Simulation summary

crystal, symmetry, system, method, remark, WF [eV]
Y3GaSi3, Imm2, "(010)-oriented surface, 10.4 Å film", HISS, -, 3.9
Ag4SbSe4, C2/m, "(110)-oriented surface, 11.0 Å film", DFT-r2SCAN, -, 5.5
Hf2ZrIn3, Cmmm, "(010)-oriented surface, 19.7 Å film", DFT-PBEsol, -, 4.0
La2Ni2Zn, Immm, "(100)-oriented surface, 8.6 Å film", MS1, -, 2.8
RhPd8, I4/mmm, "(110)-oriented surface, 5.8 Å film", DFT-r2SCAN, -, 5.1
CrTaC2, P4/mmm, "(110) surface, 10.8 Å film", DFT-r2SCAN, doubtful, 4.1
BaMgAu, -, "thin (101)-oriented layer, about 12 Å thick (on the ordered crystal's own axes)", DFT-HSE06, -, 3.4
Au2Sn3, P63/mmc, "(0001)-oriented surface, 19.7 Å film", DFT-r2SCAN, -, 4.3
PtCu3, I4/mmm, "(100)-oriented surface, 7.4 Å film", GAM, -, 4.6
TiNbSe, P4/nmm, "2D sheet, 2 layers", MS-B86bl, -, 4.1
Ti2Ga3, P4/m, "(110)-oriented surface, 17.6 Å film", DFT-HSE06, -, 3.7
LaPt2B2C, I4/mmm, "(100) surface, 5.8 Å film", DFT-PBEsol, -, 4.2